First-principles data

[PBE] Hf3CoNiSi3 (space group Amm2), -1.6% biaxial strain in the (001) plane: cell parameter a = 12.63 angstrom, b-axis length = 3.768 angstrom, c lattice constant = 10.08 angstrom, ρ = 10.21 g/cm^3, average nearest-neighbor distance = 2.436 angstrom, shortest bond length from Hf to its first coordination sphere = 2.638 angstrom
[PBE] KLaTi2O6 (space group P4/mmm): cell parameter a = 3.933 angstrom, c lattice constant = 7.886 angstrom, ρ = 5.032 g/cm^3, average nearest-neighbor distance = 2.115 angstrom, shortest bond length from La to its first coordination sphere = 2.669 angstrom, maximum distance from La to its first-shell neighbors = 2.781 angstrom
[PBE] NbV4Ni4P4 (space group I4/m, No. 87): cell parameter a = 9.667 angstrom, c lattice constant = 3.422 angstrom
[PBEsol] Ba2ZrTiO6 (space group P4/mmm): cell parameter a = 5.756 angstrom, c lattice constant = 4.103 angstrom, ρ = 6.227 g/cm^3, average nearest-neighbor distance = 2.178 angstrom, shortest bond length from Ti to its first coordination sphere = 1.975 angstrom, maximum distance from Ti to its first-shell neighbors = 2.051 angstrom
[PBE] 27R-SiC (space group R3m), +1.5% uniaxial strain along [1-100]: cell parameter a = 3.127 angstrom, c lattice constant = 68.28 angstrom, ρ = 3.138 g/cm^3, average nearest-neighbor distance = 1.899 angstrom, shortest bond length from C to its first coordination sphere = 1.899 angstrom, maximum distance from C to its first-shell neighbors = 1.912 angstrom; vs experiment: unstrained SiC (27R, R3m): a = 3.073, c = 67.86 Å, density 3.21 g/cm³
[rVV10] SnGeS2 (space group Pmn21): cell parameter a = 3.896 angstrom, b-axis length = 11.12 angstrom, c lattice constant = 4.445 angstrom, ρ = 4.407 g/cm^3, average nearest-neighbor distance = 2.577 angstrom
[PBE] PbNbCSn (space group P3m1, No. 156), at p = 3 GPa: cell parameter a = 3.385 angstrom, ρ = 8.608 g/cm^3, average nearest-neighbor distance = 2.298 angstrom, shortest bond length from Nb to its first coordination sphere = 1.984 angstrom, maximum distance from Nb to its first-shell neighbors = 1.984 angstrom, relative volume variation = -6.285 %
[PBEsol] AgCuClBr (space group P3m1, No. 156): cell parameter a = 3.972 angstrom, c lattice constant = 6.829 angstrom, ρ = 5.103 g/cm^3, average nearest-neighbor distance = 2.381 angstrom
[PBE] MgIrAs2 (space group R3m, No. 160), at p = 3 GPa: cell parameter a = 4.023 angstrom, c lattice constant = 19.73 angstrom, ρ = 6.599 g/cm^3, average nearest-neighbor distance = 2.406 angstrom, shortest bond length from Ir to its first coordination sphere = 2.345 angstrom, maximum distance from Ir to its first-shell neighbors = 2.380 angstrom
[PBEsol] Pt2Ni2SiGe3 (space group Pm, No. 6), (001) biaxial strain, ε = +3%: cell parameter a = 5.610 angstrom, b-axis length = 3.658 angstrom, c lattice constant = 5.740 angstrom, ρ = 10.62 g/cm^3, average nearest-neighbor distance = 2.376 angstrom, shortest bond length from Ge to its first coordination sphere = 2.334 angstrom
[PBE] HgTiNSb (space group P3m1), at 4 GPa: cell parameter a = 4.045 angstrom, c lattice constant = 6.215 angstrom, ρ = 7.244 g/cm^3, average nearest-neighbor distance = 2.152 angstrom, shortest bond length from Sb to its first coordination sphere = 2.691 angstrom, maximum distance from Sb to its first-shell neighbors = 3.420 angstrom
[PBEsol] NaCd (space group Pmmn), +2.4% uniaxial strain along [100]: cell parameter a = 3.213 angstrom, b-axis length = 5.150 angstrom, c lattice constant = 5.906 angstrom, ρ = 4.600 g/cm^3, average nearest-neighbor distance = 3.149 angstrom, shortest bond length from Na to its first coordination sphere = 3.149 angstrom
[PBEsol] SnAl5 (space group C2/m, No. 12) (remark: doubtful: the k-mesh, or the interpolation on it, may be too coarse): cell parameter a = 12.39 angstrom
[PBEsol] HfN (space group P63/mmc), +1.2% uniaxial strain along [0001]: cell parameter a = 3.113 angstrom, c lattice constant = 5.444 angstrom, ρ = 14.00 g/cm^3, average nearest-neighbor distance = 2.254 angstrom, shortest bond length from Hf to its first coordination sphere = 2.254 angstrom, maximum distance from Hf to its first-shell neighbors = 2.254 angstrom; vs experiment: unstrained HfN (cubic, Fm-3m): density 13.8 g/cm³ (298 K)
[r2SCAN] Ti6CN5 (space group P2/m, No. 10), -3% strain applied along the [010] axis: cell parameter a = 5.246 angstrom, b-axis length = 2.919 angstrom, c lattice constant = 7.425 angstrom, ρ = 5.393 g/cm^3, average nearest-neighbor distance = 2.101 angstrom, shortest bond length from N to its first coordination sphere = 2.094 angstrom
[PBE] MgCd2HgSe4 (space group Pmm2), +1.5% uniaxial strain along [010]: cell parameter a = 4.372 angstrom, b-axis length = 8.834 angstrom, c lattice constant = 6.094 angstrom, ρ = 5.402 g/cm^3, average nearest-neighbor distance = 2.650 angstrom, shortest bond length from Hg to its first coordination sphere = 2.706 angstrom